Calculated properties

Sm2Pd3Si5 (Ibam) by DFT (r2SCAN) -> lowest principal value of ρe-ph at room temperature from the r2SCAN functional 20.95 micro-ohm cm
V4NiCuO12 (P-1) by HSE06, on the structure from r2SCAN+U, of the electrons alone, at long wavelengths -> index of refraction 2.240, birefringence 0.198
Al4Bi3As (P-43m) by perturbation theory (r2SCAN) -> ε∞ (AMSET input) 13.2
Rb2InGe4As7 (Cm) by r2SCAN+rVV10 (remark: without scattering by electrons) -> κL along a at room temperature (BTE, r2SCAN) 0.38 W m-1 K-1, b-axis κl at room temperature obtained by solving the BTE with the r²SCAN functional 3.28 W m-1 K-1, lattice contribution to the c-axis thermal conductivity at room temperature from Boltzmann transport theory at the r2SCAN level 0.94 W m-1 K-1, directionally averaged lattice thermal conductivity κl at room temperature for a monoisotopic composition (Peierls–Boltzmann equation, r2SCAN) 1.56 W m-1 K-1, lattice thermal conductivity along the most conductive direction at room temperature (BTE, r2SCAN) 3.28 W m-1 K-1
(2 1 1) PbS surface (Pnma) by r2SCAN+rVV10 (remark: perhaps lowered by a distortion) -> surface energy γ 0.38 J m-2
Ti2NCl2 (P-3m1) by vdW-DF3-opt2 -> enthalpy of formation -1.90 eV atom⁻¹
Ta2Ba2O7 (Cmcm) by Boltzmann equation in r2SCAN -> ratio of coherence conductivity κc to total lattice thermal conductivity κL at room temperature (BTE with the r2SCAN functional) 14.36 %, r2SCAN average phonon linewidth-to-frequency ratio at room temperature 2.9 %, Tr(κL)/3 (r2SCAN, T = 300 K) 3.47 W m-1 K-1
Cu6LuNaO8 (Pm-3) by r2SCAN+U -> shear modulus G 56 GPa, tensile modulus 151 GPa